DFT results

Formula & Symmetry & Method & Calculated band gap [eV] \\
\hline
GaCu6Ge & P-6m2 & HSE06 & 0.0 \\